DFT results

Within r2SCAN, YScHf2As4 (space group P2/m) is found to have a lightness in the CIE L*a*b* color space of 66, a CIE 1976 a* coordinate of -1, a b* (CIELAB color) of -5 and a CIELAB chroma C* of 5.

YScZn$_2$ (space group Fm$\bar{3}$m, cubic) was studied in r2SCAN, where its lightness in the CIE L*a*b* color space equals 74, its CIE 1976 a* coordinate equals 5, its b* (CIELAB color) equals 4 and its CIELAB chroma C* equals 6.

Within r2SCAN, SrMgPd$_5$P$_2$ (space group P4/mmm, tetragonal) is found to have a lightness in the CIE L*a*b* color space of 81, a CIE 1976 a* coordinate of 2, a b* (CIELAB color) of 3 and a CIELAB chroma C* of 4.

La3CO2 (space group Fddd) was studied in r2SCAN, where its lightness in the CIE L*a*b* color space equals 52, its CIE 1976 a* coordinate equals -1, its b* (CIELAB color) equals 10 and its CIELAB chroma C* equals 10.

La$_5$AgAl$_4$ (space group P4/mmm, tetragonal) was studied in r2SCAN, where its lightness in the CIE L*a*b* color space equals 81, its CIE 1976 a* coordinate equals 4, its b* (CIELAB color) equals -6 and its CIELAB chroma C* equals 7.

Within r2SCAN, Y2AuGa2 (space group C2/m) is found to have a lightness in the CIE L*a*b* color space of 74, a CIE 1976 a* coordinate of 4, a b* (CIELAB color) of 7 and a CIELAB chroma C* of 8.

Within r2SCAN, Zr$_2$TaCu$_6$ (space group P6/mmm, hexagonal) is found to have a lightness in the CIE L*a*b* color space of 84, a CIE 1976 a* coordinate of -1, a b* (CIELAB color) of 2 and a CIELAB chroma C* of 3.

Ba$_2$PdGe$_3$ (space group Fmmm, orthorhombic) was studied in r2SCAN, where its lightness in the CIE L*a*b* color space equals 67, its CIE 1976 a* coordinate equals 0.00, its b* (CIELAB color) equals -4 and its CIELAB chroma C* equals 4.

Zr$_3$Pd$_2$CuZn$_3$ (space group P$\bar{6}$2m, hexagonal) was studied in r2SCAN, where its lightness in the CIE L*a*b* color space equals 81, its CIE 1976 a* coordinate equals -1, its b* (CIELAB color) equals 5 and its CIELAB chroma C* equals 5.

La2Au6Ge3 (space group P-62m) was studied in r2SCAN, where its lightness in the CIE L*a*b* color space equals 76, its CIE 1976 a* coordinate equals 1, its b* (CIELAB color) equals 4 and its CIELAB chroma C* equals 4.

Within r2SCAN, MgTi$_2$Pt$_2$ (space group P4/mbm, tetragonal) is found to have a lightness in the CIE L*a*b* color space of 80, a CIE 1976 a* coordinate of -3, a b* (CIELAB color) of 7 and a CIELAB chroma C* of 7.

ScPt6Sb (space group P4/mmm) was studied in r2SCAN, where its lightness in the CIE L*a*b* color space equals 81, its CIE 1976 a* coordinate equals -1, its b* (CIELAB color) equals -2 and its CIELAB chroma C* equals 2.